First-principles data

## BN [F-43m], recoiling N atom, bonded to 4 B, 184-atom cell at 0 K, kicked about 3° off [-1-1-1], 3° from pointing at a bonded neighbour, on a line that passes 0.1 Å from the B atom 1.6 Å ahead
r²SCAN molecular dynamics results
remark: not checked against measurements; from the kinematics of one head-on collision with a free atom
lowest Xe ion impact energy that can deliver the threshold recoil for any residual damage: 267 eV
E_min of electrons to transfer E_d (any surviving defect): 421 keV

## hafnium oxide (HfO2), primary knock-on hafnium atom, baddeleyite-type P2_1/c (a < b < c, β = 99°), 7-fold coordinated by O, 192 atoms, T = 0 K, PKA direction [-0.6 -0.44 1], 25° from the direction toward a bonded neighbour, passing 0.9 Å from the O atom 2.0 Å ahead
r²SCAN molecular dynamics results
remark: this method missed its lab check in oxides; may be off, as a trajectory didn't conserve energy well; the damage lies in a narrow window, as a stronger kick left none; from the kinematics of one head-on collision with a free atom
lowest Xe ion impact energy that can deliver the threshold recoil for any residual damage: 16.8 eV
E_min of electrons to transfer E_d (any surviving defect): 764 keV

## indium phosphide (InP) [F-43m, No. 216], primary knock-on indium atom, primary knock-on atom with 4 bonds to P, directed along [-1 -0.72 0.65], 11° from head-on with a bonded neighbor, aimed 0.5 Å wide of the P atom 2.5 Å ahead, 144-atom system at 0 K
r²SCAN molecular dynamics results
remark: not checked against measurements; from the kinematics of one head-on collision with a free atom
lowest Xe ion impact energy that can deliver the threshold recoil for any residual damage: 16.5 eV
E_min of electrons to transfer E_d (any surviving defect): 556 keV